First-principles data

crystal, space group, system, method, remark, calculated Eg [eV]
ZnHgAsBr, "P3m1, trigonal", -, HSE, "doubtful: the step to a band edge, which was taken from another method's bands, may not hold here", 0.0
K5Cl4I, "R-3m, rhombohedral", under 2 GPa, GGA-PBEsol, -, 3.7